Calculations on a surface Ru atom (bonded to 9 Ru, and to N of the adsorbate; 0.1 Å above the adsorbate-free surface's top heavy atom) beside intact adsorbed (3-aminopropyl)triethoxysilane on bare Ru(0001) (coverage 0.63 per nm²) with r²SCAN+rVV10 yield a smallest bond length d(Ru–Ru) of 2.61 Å, a largest bonded Ru–Ru distance of 2.75 Å and a Ru(surface)-N(adsorbate) bond distance of 2.24 Å.